First-principles data

compound, symmetry, method, ε2^inter(0.5 eV), ε2^inter(0.75 eV), ε2^inter(1 eV), ε2^inter(1.25 eV), ε2^inter(1.5 eV), ε2^inter(2 eV)
CuSrF₆, R3̄m, r2SCAN, 3.3, 0.05, 0.44, 0.74, 1.3, 2.1